Calculated properties

Q: What does transition-state theory on r2SCAN+rVV10 give for the ligand transfer F* + GeCl4 → Cl* + GeFCl3, which hands Cl to a top Sc atom (originally bonded to 5 F) on ScF3(100) at its fivefold site (1.62 nm² cell) (remark: this method missed its lab check on barriers; the products lie above the transition state)?
A: The log10 of the reaction rate per free site (s⁻¹) from the gas at 1 Torr and 150 °C is 2.9, the log10 of the reaction rate per free site (s⁻¹) from the gas at 1 Torr and 250 °C is 2.4, the log10 of the reaction rate per free site (s⁻¹) from the gas at 1 Torr and 350 °C is 2.0, the log10 of the rate constant (s⁻¹) from the adsorbed state at 150 °C is 6.3, the log10 of the rate constant (s⁻¹) from the adsorbed state at 250 °C is 7.6 and the log10 of the rate constant (s⁻¹) from the adsorbed state at 350 °C is 8.5.